compound; symmetry; case; theory; result
Co5Cu7; Cmmm; -; hybrid DFT (HSE06); "D(E) averaged from about 0.4 eV below to about 0.4 eV above E_F 0.252 states/eV per atom; degree of spin polarisation around E_F -18.04 %; highest spin moment of any atom 2.123 μB"
tetragonal Hf-Zr-Cu compound HfZr2Cu; P4/mmm, #123; -; r²SCAN-L; D(E) averaged from about 0.4 eV below to about 0.4 eV above E_F 0.910 states/eV per atom
cubic Pt-Cu compound Pt7Cu; Fm-3m, #225; aluminum replacing copper (Al_{Cu}), sublattice concentration 1/4; hybrid DFT (HSE06); D(E) averaged from about 0.4 eV below to about 0.4 eV above E_F 0.827 states/eV per atom
PtPdSi; P4/nmm; neutral Pt-on-Pd antisite, 24-atom cell; revTPSS; D(E) averaged from about 0.4 eV below to about 0.4 eV above E_F 0.212 states/eV per atom